Simulation summary

HSE run on O vacancy in an a-HfO2 stack contacted on both sides by TiN(001) electrodes, site in the amorphous HfO2 film with 3 Hf bonds, 5.5 Å from the electrode's outermost plane at interface 2, 8.6×10¹³ cm⁻² (remark: one site in one model; includes another atom's leaving its site; includes a wider rearrangement of the stack; not checked against measurements) finished: formation energy at the electrode's Fermi level (against O2 molecules) = 5.85 eV, scavenging energy to move this site's O into the electrode (negative if favourable) (between the electrode's inner atoms) = 7.51 eV, scavenging energy to move this site's O into the electrode (negative if favourable) (in a vacancy of N that the electrode already has) = 1.82 eV, energy to move this site's O to the nearer interface (negative if favourable) = 1.37 eV